Computed values

Crystal  Symmetry  Case  Method  Remark  Ionisation energy [eV]
SnGeO4  I41/a  (001) surface, 5.4 Å film  r²SCAN  -  8.11
MoSTe  -  free-standing 2D crystal  GGA-PBE  doubtful  4.39